1. Cu2La4O(1 0 0) [I4/mmm], 4.9 Å thin film: HSE (remark: doubtful: it includes the strain energy of another functional's geometry) surface energy 0.84 J/m2
2. Mn6Nb7(10-11) [R-3m], 12.6 Å thin film: r²SCAN surface energy 2.34 J/m2
3. Ni3Fe2Mn(1 0 1) [P4/nmm], 9.9 Å thin film: GGA-PBEsol surface energy 2.88 J/m2
4. Ca2Ag3In2 [C2/m], (001) surface, 13.1 Å film: PET-MAD-S 1.6 (machine-learned potential) surface energy 0.85 J/m2
5. Al4CoTi(0 1 0) [Amm2], 3.9 Å thin film: HSE12 (remark: doubtful: it includes the strain energy of another functional's geometry) surface energy 1.62 J/m2
6. Rh2ZnGe [Fm-3m], (110) surface, 6.3 Å film: GGA-PBEsol surface energy 1.46 J/m2
7. CoLa4Te2(1 0 0) [I4/mmm], 7.3 Å thin film: r2SCAN+rVV10 (remark: doubtful: it includes the strain energy of another functional's geometry) surface energy 0.74 J/m2
8. Ag7Cu3 [P4/mmm], (101) surface, 8.5 Å film: HISS (remark: doubtful: it includes the strain energy of another functional's geometry) surface energy 1.10 J/m2
9. Tl3Ca(1 1 1) [Pm-3m], 22.0 Å thin film: HSE (remark: doubtful: it includes the strain energy of another functional's geometry) surface energy 0.38 J/m2
10. SnCd2SiP4(1 0 0) [I-4], 5.8 Å thin film: GGA-PBEsol surface energy 0.72 J/m2
11. PdSc6Si2(10-10) [P-62m], 18.9 Å thin film: r²SCAN surface energy 1.23 J/m2
12. BiScSe(1 1 0) [P4/nmm], 5.4 Å thin film: GGA-PBEsol surface energy 0.48 J/m2
13. AgAu4Mn(1 0 1) [P4/mmm], 9.4 Å thin film: BEEF-vdW (remark: not the ground state; doubtful: it includes the strain energy of another functional's geometry) surface energy 1.02 J/m2
14. Sn2Ti2Sc2N(0 0 1) [I4/mmm], 7.4 Å thin film: GGA-PBEsol surface energy 0.77 J/m2
15. In4CdSb4S(11-20) [R3m], 4.5 Å thin film: GGA-PBEsol surface energy 0.33 J/m2
16. Ti2CoS4(1 0 0) [C2/m], 11.0 Å thin film: MACE-MPA-0 (machine-learned potential) surface energy 1.99 J/m2
17. GaPtCoMn(1 1 0) [F-43m], 4.2 Å thin film: HSEsol (remark: doubtful: it includes the strain energy of another functional's geometry) surface energy 1.81 J/m2
18. Ga4Nb2Ti(1 0 1) [I4/mmm], 8.4 Å thin film: GGA-PBEsol surface energy 1.78 J/m2
19. NiAuAgIn2 [P3m1], (11-20) surface, 6.6 Å film: GGA-PBEsol surface energy 1.00 J/m2
20. MgPbSSe [P-6m2], (11-20) surface, 4.0 Å film: LDA (remark: doubtful: it includes the strain energy of another functional's geometry) surface energy 0.40 J/m2
21. Ag3O4 [P21/c], (010) surface, 4.6 Å film: MACE-MPA-0 (machine-learned potential) surface energy 0.74 J/m2
22. PdRhTi4(1 0 1) [P4/mmm], 11.6 Å thin film: r2SCAN+D3(BJ)-ATM surface energy 2.54 J/m2
23. BiNiTe(11-20) [P3m1], 8.0 Å thin film: r2SCAN+rVV10 (remark: doubtful: it includes the strain energy of another functional's geometry) surface energy 0.82 J/m2
24. MnSbS2Cl [Pnma], (010) surface, 3.8 Å film: r²SCAN (remark: not the ground state) surface energy 0.25 J/m2